{"compound": "low-density a-InGaZnO4 model with ρ = 5.24 g·cm⁻³", "system": "O atom (bonded to 3 In; to 4 In without the defect; 3.17 Å from the defect) at interstitial H (charge -1; as a hydroxyl; nearest metals Ga at 2.5 Å, Zn at 2.5 Å, In at 2.7 Å, Zn at 3.0 Å and In at 3.1 Å)", "method": "HSE06 on r2SCAN geometries", "remark": "such values missed their lab check; a learned potential made the glass; it may ionize in a larger cell; metals trap two of the electrons, and in HSE06 such forms are almost never as stable as charge +1; includes a lasting rearrangement of the glass", "quadrupole coupling C_Q of ¹⁷O [MHz]": 5.60}